{"formula": "C1 Cr1 N1 Ru1", "sg": "R3m, #160", "xc": "AM05", "density of states N(E) averaged over approximately EF ± 0.2 eV [states/eV per atom]": 0.807, "mean Fermi speed [10⁵ m/s]": 1.673, "spin polarization near EF [%]": 48.69, "maximum site-projected spin moment [μB]": 1.759}
{"formula": "InCu7O4", "sg": "C2/m", "case": "+0.5% uniaxial strain along [001]", "xc": "DFT (PBE)", "effective mass of electrons [m_0]": 0.21}
{"formula": "rhombohedral GeSe", "sg": "R3m", "xc": "PET-MAD-S 1.6 (machine-learned potential)", "remark": "doubtful: it relaxed to a cell whose proportions differ from the given one's by over 8%", "softest optical mode frequency at q = 0 (negative if unstable) [cm⁻¹]": 131.7}
{"formula": "Cu1 In1 Sb2 Zn1", "sg": "Pmmm, #47", "xc": "r2SCAN meta-GGA", "remark": "doubtful", "DOS at the Fermi level [states/eV per atom]": 0.448}